We ran r2SCANh on CsMgSb (space group P4/nmm) and found that its calculated band gap is 1.57 eV.
When CsO8ScW2 (space group P-3m1) is calculated with DFT (r2SCAN), the energy of formation is -2.71 eV per atom.
When BaSr2TiO5 (space group P4/ncc) is calculated with r2SCAN+U, the volume is 15.9 Å³ per atom.
When HN2O2PRa2 (space group P2_12_12_1) is calculated with hybrid DFT (HSE06), the calculated band gap is 4.12 eV.